Compound  Space group  System  Theory  Remark  Result
orthorhombic InBAsP  Pmn2<sub>1</sub>  (100) face, slab thickness = 3.7 Å  HSE06@PBE  -  calculated band gap 1.97 eV
TiRh  P-6m2  (11-20) surface, 8.6 Å film  DFT (PBEsol)  -  surface energy 1.96 J/m²
monoclinic CoNiSi<sub>4</sub>  C2/m  (001) face, slab thickness = 12.9 Å  DFT (r2SCAN)  -  density of states within about 0.2 eV of the Fermi level 0.343 states/eV per atom
monoclinic Ni<sub>2</sub>Cu<sub>3</sub>  C2/m  -  DFT (PBEsol)  doubtful: it includes the strain energy of another functional's geometry  formation energy 0.03 eV per atom